Simulation summary

Calculations on SnCr2Se5 (space group C2/m, No. 12) with r2SCAN+rVV10 yield a V/N of 22 Å3/atom. With r2SCAN+rVV10, we obtain for Al2WAs4 (space group P21, No. 4) a V/N of 20 Å3/atom. With r2SCAN+rVV10, we obtain for boron phosphate (space group P42/m, No. 84) a ρ_calc of 2.83 g/cm3, a decomposition energy (negative if stable) of 150 meV per atom and a cohesive energy per atom of 5.91 eV per atom. As measured, BPO4 (tetragonal, I-4) has a density of 2.804 g/cm³ (X-ray density, grown by chemical transport). With r2SCAN+U, we obtain for W3MgO8 (space group P2/m, No. 10) an energy gain ΔE of the spin-spiral (SS) state vs. the lowest collinear state of 0.0 meV per magnetic atom, a magnitude of the spin-spiral wave vector q of 0 ° per nm, a canting angle from collinear alignment of the spin spiral's closest spins that rotate relative to each other of 0.00 deg and a proportion of the spin-twist energy penalty cancelled by competing interactions of 50 %. With DFT-r2SCAN, we obtain for MnLaSiB3(112) surface (space group I4/mmm, No. 139) a work function Φ of 3.5 eV. With DFT-r2SCAN, we obtain for GeSi2O2 (space group C2, No. 5) a V/N of 17 Å3/atom. With DFT-r2SCAN, we obtain for Al8Co2Fe (space group Immm, No. 71) a highest magnetic moment on any atom of 1.73 μB, a net magnetization of 0.00 T, a modulus of the electron spin polarization P(EF) of 0.00 % and an E(lowest non-FM order) − E(FM) of -69 meV per magnetic atom. Calculations on bismuth niobate (space group P213, No. 198) with DFT-r2SCAN yield an electronic part of the relative permittivity at the r²SCAN level of 4.39. With r2SCAN+U, we obtain for KFeO2 (space group I-42d) a net magnetization of 0.0 μ_B/atom. Calculations on Ga3CrV5N3 (space group C2/m, No. 12) with DFT-r2SCAN yield a V/N of 12 Å3/atom. Calculations on CrMnOF2 (space group P21, No. 4) with r2SCAN+U yield a ρ_calc of 4.37 g/cm3 and a decomposition energy (negative if stable) of 87 meV per atom. Calculations on Cu3SrO3 (space group C2/m, No. 12) with DFT-r2SCAN yield a highest magnetic moment on any atom of 0.51 μB, a net magnetization of 0.00 T, a modulus of the electron spin polarization P(EF) of 0.00 % and an E(lowest non-FM order) − E(FM) of -89 meV per magnetic atom. Calculations on Ta3GaN6 (space group P1, No. 1) with DFT-r2SCAN yield a ρ_calc of 9.28 g/cm3, a decomposition energy (negative if stable) of 66 meV per atom and a cohesive energy per atom of 6.63 eV per atom. With r2SCAN+rVV10, we obtain for AlSc2BiTe5 (space group Pm, No. 6) a ρ_calc of 5.43 g/cm3 and a decomposition energy (negative if stable) of 56 meV per atom. Calculations on MoRuScZnBa4O12 (space group Pmmn, No. 59) with r2SCAN+U+rVV10 yield an E_form of -2.7 eV per atom. With DFT-HSE06, we obtain for FeCs3I3Br2F (space group Pc, No. 7) a calculated smallest direct gap of 2.37 eV and a ρ_calc of 4.01 g/cm3.